DFT results

At the PET-MAD-S 1.6 (machine-learned potential) level, ZnCu₃Sn₃SiP₈ (C2) shows a bulk modulus K of 76 GPa.
According to MACE-MPA-0 (machine-learned potential), a (112̄0) slab of YSiO (R3̄m) (5.6 Å thick film) has an E_surf of 1.09 J/m2.
At the DFT (r2SCAN) level, the neutral Sb vacancy (site 1 of 2) in ordered AlP₀.₂₅As₀.₂₅Sb₀.₅ (R3m) (32 atoms/cell) shows a highest spin moment of any atom of 0.080 μ_B.
According to MEAM (force field), a (110) slab of CoNi₄Al₅ (C2/m) (7.6 Å thick film) has an E_surf of 1.83 J/m2.
According to DFT (LDA), Ag₄CuAuV₂Te₈ (I4̄m2) (remark: doubtful) has an electron effective mass of 1.44 m₀.
At the PBEsol+DMFT level, Fe₅Sb₂As₂ (Imm2) shows a largest long-lived d-shell local moment in the paramagnetic state of 2.112 μ_B and a max. d-shell μ_inst of 2.501 μ_B.
At the HSE12 level, a (001) slab of NbPtSi (Pnma) (11.0 Å thick film) shows a work function Φ of 4.55 eV.
According to DFT (r2SCAN), Ga substituting for Ge in Bi2Ge3O9 (P63/m) (1 in 6) (remark: doubtful) has a cell spin magnetic moment of 0.437 μ_B and a highest spin moment of any atom of 0.047 μ_B.
At the rev-vdW-DF2 level, HfTiSi (P6̄2m) shows a density of electronic states g(E) within roughly 0.2 eV on either side of the Fermi level of 0.528 states/eV per atom.
At the WC level, Ga substituting for Al in Y3ZnAl2 (P4/mmm) (1 in 8) (remark: doubtful: it includes the strain energy of another functional's geometry) shows an energy of substitution of -0.35 eV.
At the DFT (r2SCAN) level, a (001) slab of CdHg₂SeO₆ (P1̄) (13.9 Å thick film) shows an ionization potential (IP) of 7.62 eV.
At the WC level, a (100) slab of Ti₂Mo₃ (C2/m) (6.3 Å thick film) shows a work function Φ of 3.41 eV.
At the WC level, SrAgTaS₄ (P2₁/m) (remark: doubtful: it includes the strain energy of another functional's geometry) shows an enthalpy of formation of -1.04 eV per atom.
At the DFT (r2SCAN) level, a neutral Ti-on-Pd antisite (site 3 of 5) in ZrTiPd14 (P4/mmm) (32-atom cell) shows a density of electronic states g(E) within roughly 0.4 eV on either side of the Fermi level of 0.749 states/eV per atom.
At the hybrid DFT (HSE06) level, a Ti atom occupying a W lattice site (site 2 of 2) in W₃Cr₂N₅ (P6̄m2) (1 of 12 replaced) (remark: doubtful: the cells may differ in a second way, such as a distortion that only some of them made, so their differences needn't come from the stated change) shows a density of electronic states g(E) within roughly 0.4 eV on either side of the Fermi level of 0.406 states/eV per atom.
At the r²SCAN+SOC level, Ta₅Nb₅C₂N₃ (P3m1) shows an enthalpy of formation of -0.83 eV per atom.